Crystal; Symmetry; System; Method; Remark; Result; expt.
2H-tungsten(IV) selenide; No. 194; uniaxial strain ε = +1.5% along [11-20]; HSEsol; -; calculated E_gap 1.42 eV; WSe2 (P63/mmc): band gap 1.2 eV (n-type)
HfNbCN; No. 123; -; DFT (LDA); -; minimum optical phonon frequency ω_min at the Γ point (imaginary modes negative) 177.9 cm-1; -
MnCo; No. 59; cell parameters taken from MnIr; PBEsol+DMFT; -; "largest long-lived d-shell local moment in the paramagnetic state 3.179 μ_B; maximum short-time (τ = 0) d-shell moment 3.441 μ_B"; -
PNO; I212121; -; DFT-HSE06; -; calculated E_gap 6.87 eV; -
NaLi₂Se₉; No. 44; -; DFT-r2SCAN; -; "a 7.243 Å; b-axis length 10.77 Å; lattice parameter c 7.579 Å; density 4.201 g/cm3; mean distance to the closest neighbouring atom 2.449 Å; mean nearest-neighbour distance of Se 2.298 Å"; -
CdHg₂ZnTe₄; No. 156; -; evGW0@r2SCAN; -; calculated E_gap 0.61 eV; -
Rb2PdAsP; P21/m; -1.2% biaxial strain in the (001) plane; DFT-PBEsol; without LO-TO splitting; maximum zone-center phonon frequency (no LO-TO splitting) 401 cm-1; -
ordered In₀.₂₅Al₀.₇₅P; No. 25; cell parameters taken from InAl₃As₄; DFT-HSE06; -; calculated E_gap 2.33 eV; -
WNi₆Zn; No. 123; (001) biaxial strain, ε = -1%; DFT-r2SCAN; -; "D(E) averaged from about 0.2 eV below to about 0.2 eV above EF 0.241 states/eV per atom; strain energy per atom 2.268 meV atom⁻¹; mean in-plane normal stress in the tension-positive convention -3.282 GPa"; -
Cu₂NiO₂; No. 164; -; WC; -; total magnetic moment per atom 0.20 μB per atom; -
Zr₃IrGa₅; No. 189; -; DFT-r2SCAN; -; ρ(300 K) 51.4 μΩ-cm; -
AgIn₅; No. 123; -; r2SCAN+SOC; -; enthalpy of formation 0.01 eV atom⁻¹; -
wurtzite beryllium telluride; -; (11-20) biaxial strain, ε = +1.5%; DFT-HSE06; -; calculated E_gap 2.82 eV; unstrained BeTe (F-43m): band gap 2.8 eV
Sc2ZnAl3; R-3m; -0.75% biaxial strain in the (0001) plane; PET-OMat-S (machine-learned potential); -; "strain energy per atom 1.211 meV atom⁻¹; mean in-plane normal stress in the tension-positive convention -1.467 GPa"; -
LiBeAs; No. 129; -; HSE06@PBE; -; calculated minimum direct band gap 1.966 eV; -
YZnSbS; No. 166; -; HLE17; -; calculated minimum direct band gap 0.419 eV; -
ordered Ga₂Se₀.₅S₂.₅; No. 8; -; r2SCAN+D3(BJ); -; enthalpy of formation -0.78 eV atom⁻¹; -
gallium(III) arsenate; No. 216; -; TM; doubtful; reciprocal of the direction-averaged inverse hole effective mass 2.250 m0; -
Zr₄AuCu; No. 65; -; vdW-DF3-opt2; -; enthalpy of formation -0.29 eV atom⁻¹; -
barium gallate; No. 182; cell parameters taken from BaAl₂O₄; DFT-HSE06; -; calculated E_gap 4.86 eV; -
GaMoO₄F; No. 129; -; HSE12s; -; elastic Debye temperature θD 474.9 K; -
iodine(I) bromide; No. 14; at 2 GPa; DFT (LDA); -; calculated minimum direct band gap 1.231 eV; -
TlNbOBr₄; No. 5; at 1 GPa; r2SCAN+rVV10; -; V/N 25.9 Å³ per atom; -
PoCl; C2/m; -; r2SCAN+rVV10; -; V/N 30.5 Å³ per atom; -